crystal  symmetry  system  method  remark  result
β-Ga2O3(010), hydroxylated, terminal OH 5.8 nm⁻², bridging OH 5.8 nm⁻²  -  reaction O-GaMe2* + H2O2 → O-GaMe(OMe)* + H2O (oxidant's insertion; following O-H* + GaMe3 → O-GaMe2* + CH4; the grafted Ga is bonded to one O and one OH of the surface), 1.37 nm² cell  transition-state theory on ωB97M-V//r²SCAN+rVV10  not checked against measurements  log10 k (s⁻¹) for barrier crossing from the adsorbed state, 400 °C 0.3
elementary step Ti(CH3)Cl3(ads) + SiI3(ads) → Ti(CH3)Cl2(ads) + SiClI3(ads) on Si/Ti-terminated C54 TiSi2(131) (a < b < c axis setting)  -  -  harmonic transition-state theory on RPBE//rev-vdW-DF2  the barrier may be far too high, as the top wasn't joined to the reactant; no saddle, as the path falls straight to the products; a reactant or product has no intact minimum  log10 of the forward rate constant in s⁻¹ at 200 °C, per site at unit coverages -7.7; log10 of the forward rate constant in s⁻¹ at 300 °C, per site at unit coverages -4.1; log10 of the forward rate constant in s⁻¹ at 400 °C, per site at unit coverages -1.5
N diffusion along a Σ9 symmetric tilt grain boundary in bcc Mo with (114) boundary plane and [1-10] tilt axis  -  -  RPBE  the same calculation in r2SCAN missed its lab check  [1-10] diffusion activation energy, migration plus any defect formation 1.16 eV; [22-1] diffusion activation energy, migration plus any defect formation 2.60 eV; activation energy in the easiest direction minus the bulk value 0.48 eV; Ea,gb(min) − Ea,bulk + ΔE_seg -1.55 eV
rhombohedral dibismuth tritelluride  -  Ag at the Bi position  HSE  this charge state isn't settled  d_min(Ag–Te), q = 0 2.86 Å; displacement of Ag from the lattice site in charge state 0 0.46 Å; d_min(Ag–Te), q = -2 2.77 Å; displacement of Ag from the lattice site in charge state -2 0.84 Å
α-cristobalite SiO2(101) slab with single (Q3) silanols at a coverage of 4.9 nm⁻²  -  Fe atom (in C5H5FeO3; bonded to 3 C, and to 2 O of the surface) of the adsorbed product of the step O-Fe(C5H5)* + O3 → O-Fe(C5H5O3)* (earlier: FeCp2 binds at O-H and loses Cp as CpH), coverage 0.61 per nm²  r²SCAN+rVV10  the product may have lower forms  min. Fe-C bond distance 1.95 Å; distance from Fe to its farthest bonded C neighbor 2.04 Å; distance from Fe to the nearest surface O atom 1.88 Å; d_max(Fe–O) to the surface 2.18 Å; height above the topmost non-hydrogen atom of the adsorbate-free surface 0.8 Å
Ga DB backed by three As atoms near the GaAs(110)/HfO2 interface  -  1.0 Å into the GaAs from interface 2, the lower (110) face of GaAs against HfO2, total charge 0, reaction: Ga• + NH3 → Ga-NH2 + H  r²SCAN + harmonic transition-state theory  one path at one site in one model; the released atom ends up bonded, not free; only H's modes are counted; no tunnelling; not checked against measurements  hydrogen-to-deuterium isotope effect on the backward reaction rate at 125 °C 2.1; hydrogen-to-deuterium isotope effect on the backward reaction rate at 400 °C 1.7
atomic Si adsorbed on Ni-terminated δ-Ni2Si(100) (axes b < a < c) precovered with 15.3 Si per nm²  -  1.05 nm² cell  rev-vdW-DF2  -  sum of net atomic Bader charges over the adsorbate 0.09 e; ΔΦ_ads -0.17 eV; highest harmonic vibrational frequency of the adsorbate 294 cm^-1
the reaction HI* + Cl* → HCl* + I* on Ir(111) precovered with 7.8 Cl per nm²  -  1.03 nm² cell  rev-vdW-DF2  the barrier may be too high, as the path starts above the reactants' lowest state; the search may have missed a lower arrangement of the layer  dTS(I-H), breaking bond 1.80 Å; r(H···Cl) of the newly forming bond in the transition structure 1.86 Å; ν‡ (magnitude of the imaginary frequency, fixed slab) 92 cm^-1; total net Bader charge of the adsorbed species in the TS geometry -0.06 e; ZPE difference between transition state and initial state -0.04 eV
titanium(IV) carbide  Fm-3m, no. 225  Li dissolved, rich limits set by the pure elements or spontaneous vacancies, ignoring other compounds  optB86b-vdW on r²SCAN geometries  the same calculation in r2SCAN missed its lab check; this route is in doubt  activation energy for Ti-vacancy-mediated diffusion at equilibrium under Ti-rich conditions, referenced to the most stable site 9.61 eV; equilibrium Ea for Ti-vacancy-assisted diffusion from the ground-state site, C-rich 7.89 eV
otherwise adsorbate-free GaN(10-10) surface  -  reaction SiH4(g) + NH2* → NH(SiH3)* + H2(g) (exchange with a surface group; the molecule's Si atom gives one of its own H atoms to the leaving group, and takes the surface's) at a surface Ga atom, a neighbouring N bears H, 1.32 nm² cell  HSE06-D3(BJ)//r²SCAN+rVV10  not checked against measurements; a higher saddle may lie on the way; the reference surface relaxed to a lower form; the saddle covers only a later part of the step; the surface rearranged as it relaxed  Ea (relative to the path's starting point) 2.69 eV; ETS relative to separated reactants 0.31 eV
amorphous HfO2 on amorphous In2O3  -  O vacancy with added N (charge -1; at the interface; nearest its centre are N at 0.0 Å, Hf at 2.1 Å and Hf at 2.1 Å) in a stack  PBEsol on HSE06 geometries  atoms' shifts narrowly missed their lab check; one small model of the interface  defect-induced ΔEB(O 1s) (initial state, one atom 3.3 Å from the defect center, higher of 2 distinct values there) -0.17 eV; defect-induced initial-state ΔEB(O 1s) for one atom at a distance of 3.4 Å from the defect center -0.16 eV; defect-induced initial-state ΔEB(O 1s) for one atom at a distance of 3.6 Å from the defect center -0.24 eV
amorphous indium zinc oxide with an atomic In:Zn ratio of 1:2  -  O atom (bonded to 5 Zn; 3.34 Å from the defect) at interstitial H (charge +1; as a hydroxyl; nearest metals Zn at 2.3 Å, Zn at 2.4 Å, In at 2.5 Å, Zn at 2.5 Å and Zn at 2.6 Å)  r²SCAN  such values missed their lab check; a learned potential made the glass  ¹⁷O C_Q 2.44 MHz; asymmetry parameter η of the electric field gradient tensor 0.72
bare Ru(0001)  -  band of the symmetric C-H stretch of CH3 bonded to C (one mode per cell) at the reacting site before the step Et* → CH2=CH2* + H* (earlier: Et is adsorbed alone), 1.0 nm² cell  GGA-PBEsol  such values missed their lab check in r2SCAN+rVV10  ν̃_harm 2927 cm^-1
Si(110) surface whose outermost atoms are each bonded to one terminal H  -  ordered monolayer of the alkyne C14H26 (Si-H* + R-C≡CH → Si-CH=CHR*, R = dodecyl)  optB88-vdW on rev-vdW-DF2 geometries  not checked against measurements; a small difference, which magnifies errors  differential reaction energy per molecule from 3.19 to 4.79 molecules/nm² (negative = favorable) -3.3 eV
reaction Si2H6* → 2 SiH3* on Co/Si-terminated CoSi(100) precovered with 8.5 Cl per nm²  -  1.17 nm² cell  r²SCAN+rVV10//rev-vdW-DF2  not checked against measurements; the surface itself rearranges; it may split as it lands; the slab's lower magnetic state isn't used  energy of reaction with all species adsorbed separately 0.04 eV
AlN(10-10), with one NH2 on each top Al and one H on each top N  -  band of the Al-N stretch of NH2 bonded to Al (2 modes per cell) at the reacting site before the step N-H* + SiMe3(NMe2) → N-SiMe3* + HNMe2, 0.9 nm² cell  r²SCAN+rVV10  -  average length of the bonds undergoing the stretching vibration 1.829 Å; Cartesian IFC between the bonded atoms in the bond direction 15.4 eV/Å²
gaseous HfCl4(py)  -  name: tetrachloro(pyridine)hafnium  binary-encounter-Bethe (BEB) theory on G0W0 levels//ωB97X-D3(BJ)  not checked against measurements  total electron-impact ionization cross section at 12 eV 0.606 Å²; total electron-impact ionization cross section at 15 eV 4.65 Å²; total electron-impact ionization cross section at 20 eV 11.8 Å²; total electron-impact ionization cross section at 30 eV 21.6 Å²; total electron-impact ionization cross section at 50 eV 29.3 Å²; total electron-impact ionization cross section at 70 eV 30.7 Å²
amorphous oxide with a metal composition of In:Ga:Zn = 1:4:1  -  O atom (bonded to 1 In and 2 Ga; 3.91 Å from the defect) at interstitial H (charge -1; as H on metal; nearest metals Ga at 1.7 Å, Ga at 1.8 Å, Ga at 2.7 Å, Ga at 2.9 Å and Zn at 3.2 Å)  r²SCAN  not checked against measurements; a learned potential made the glass; usually not the lowest form at this charge; without the cell's charged background, about 0.2 eV higher per unit of positive charge; with the core hole its sign may differ  initial-state O 1s core-level shift (CLS) from the mean O binding energy in the defect-free film 0.24 eV; initial-state O 1s core-level shift (CLS) from the same atom's binding energy in the pristine structure 0.00 eV
4H-SiC  P63mc  Ti on Si's site next to interstitial C, 4H polytype, charge -1, Cs symmetry, local vibrational mode: the 3rd highest of 3, mostly of atoms other than the defect's C, in a phonon gap  RPBE at r²SCAN's lattice  its lab check passed, but had no case like this  ν_harm 661 cm^-1
amorphous indium zinc oxide with an atomic In:Zn ratio of 1:5  -  O atom (neighbours Zn at 1.97 Å (which has 4 O), In at 2.07 Å (5 O), Zn at 2.08 Å (5 O)), defect-free, quenched sample 6, 1 eV broadening, energy scale calibrated to ZnO's measured peak  r²SCAN with half a core hole  not checked against measurements; a learned potential made the glass  peak absorption cross section at the oxygen K edge (1st peak out of 5) 0.92 Mb; cross section at the 2nd of 5 maxima in the O K-edge NEXAFS 0.89 Mb; photoabsorption cross-section σ at the 3rd of 5 O K-edge peaks 0.92 Mb; maximum cross-section of the 4th of 5 peaks in the O K-edge absorption spectrum 0.86 Mb; maximum cross-section of the 5th of 5 peaks in the O K-edge absorption spectrum 0.40 Mb
bare a-Al2O3  -  O atom (in C2H3O2; bonded to C, and to Al of the surface) of reacted acetic acid (split into C2H3O2 (on Al) and H (on O)), coverage 0.90 per nm²  r²SCAN ΔSCF on r²SCAN+rVV10 geometries  one small patch, and a learned potential made the glass; other products may be lower  EB(O 1s) (adsorbate-free surface E_vac = 0, calibrated to one experimental line) 538.05 eV; binding energy offset of the oxygen 1s photoemission peak from the substrate's own peak 1.18 eV; initial-state part of BE(O 1s) − BE(substrate O 1s) 0.55 eV; O 1s final-state shift vs. the substrate line 0.63 eV
zinc-blende GaP  F-43m  Si on Ga's site next to Si on Ga's site, charge +1, spin 1/2, about C2v symmetry, nucleus: Ga with 4 P at 2.35 to 2.37 Å, 7.66 Å from the atom with the most spin, mean of 2 alike  PBEsol on HSE06 geometries  rough, as it's sensitive to the k-mesh; the isotropic part lacks core polarization  gallium-69 contact hyperfine constant 95.0 MHz; ⁶⁹Ga anisotropic hyperfine parameter b (A∥ = a + 2b) 2.55 MHz
3rd TS for Si-O cleavage with HF2⁻(aq) as the etching species and the Si(OH)2F-OSiH3 cluster standing in for SiO2  -  4 further explicit waters, etchant at 1 mol/L, associative path; at this point: Si-O breaks  B3LYP-D4/C-PCM  -  Si-O bond distance (bond to the leaving group) 2.201 Å; magnitude of the unstable-mode frequency 140 cm^-1
one iodine atom incorporated on the silicon sublattice of Ti5Si3 at 2.6 Å below the Si/Ti-terminated (0001) face  -  -  rev-vdW-DF2  -  height h of I above the top atoms of the bare surface -2.54 Å; I displacement from the ideal lattice site 0.06 Å; closest iodine–titanium contact distance 2.68 Å; closest iodine–silicon contact distance 3.11 Å; QTAIM charge of I -1.19 e; largest host-lattice atomic displacement u_max 0.15 Å